First-principles data

- MgHfZn2 (Fm-3m), on the lattice of MgTiZn2: HSE12 near-Fermi-level density of states (DOS, window half-width ≈ 0.2 eV) 0.208 states/eV per atom, ⟨vF⟩ 7.816 10⁵ m/s
- AlSi2HS (P3m1): PBE0 calculated direct band gap 2.909 eV
- Ti2PtAl3 (Cmmm): EAM (force field) (remark: doubtful: it relaxed to a cell whose proportions differ from the given one's by over 8%) bulk modulus 108 GPa
- MnNi3Ga2 (P-3m1), +0.75% biaxial strain in the (0001) plane: MS-PBEl net magnetic moment μ 0.75 μB per atom
- ordered Sc0.5In0.25Al0.25N (R-3m), -0.75% biaxial strain in the (0001) plane: rMS-RPBEl volume 11.1 Å³/atom
- Zr2CN4 (P-3m1): PBEsol minimum optical phonon frequency ω_min at the Γ point (imaginary modes negative) 148.4 cm⁻¹, average ε∞ 7.053, mean long-wavelength refractive index 2.656, extraordinary minus ordinary refractive index 0.298
- GaBPSb (I212121): HSE06 calculated electronic band gap 0.72 eV
- TaMoCo2 (Cmmm): PBEsol bulk modulus 261 GPa
- ordered Mg0.5Hg0.5O (R-3m), +2.4% uniaxial strain along [0001]: rev-vdW-DF2 calculated direct band gap 1.885 eV
- MgZnSe2 (I-42d): BEEF-vdW electron band mass 0.16 m0
- Zr2MoRu (Fm-3m): r2SCAN near-Fermi-level density of states (DOS, window half-width ≈ 0.2 eV) 1.053 states/eV per atom, ⟨vF⟩ 4.573 10⁵ m/s, unscreened plasma energy averaged over polarisation directions 6.829 eV, ρ0λ averaged over transport directions 6.508 10⁻¹⁶ Ω m²
- SrAlInSnO6 (R3), +2% biaxial strain in the (11-20) plane: HSE06 calculated direct band gap 4.410 eV
- ordered Hf0.75Ti0.25GaSb (I4mm): PBEsol E_f -0.38 eV atom⁻¹
- In4PAs2Sb (P-42m): r2SCAN stiffness matrix element C44 35.29 GPa, Poisson's ratio from the Hill-averaged bulk and shear moduli 0.287, hardness (Vickers, empirical estimate) 4.070 GPa, longitudinal sound speed in the polycrystalline material 4.096 km/s, isotropic aggregate VS 2.238 km/s, Debye temperature from elastic constants 240.8 K
- hcp aluminum (P6_3/mmc): HSE06 near-Fermi-level density of states (DOS, window half-width ≈ 0.4 eV) 0.367 states/eV per atom
- Ca3MgPAsI2 (Pm): PBEsol (remark: without LO-TO splitting) highest-frequency Γ mode without LO–TO splitting 296 cm⁻¹